Calculated properties

* hydroxylated monoclinic ZrO2(-111), with 4.5 bridging OH per nm², surface Zr atom (bonded to 6 O, and to C of the adsorbate; 1.6 Å below the adsorbate-free surface's top heavy atom) beside intact adsorbed hexafluorobutadiene, coverage 0.75 per nm²: r2SCAN+rVV10 shortest bond length Zr-O 1.98 Å, longest bond length Zr-O 2.71 Å, bond length Zr-C (to the adsorbate) 2.42 Å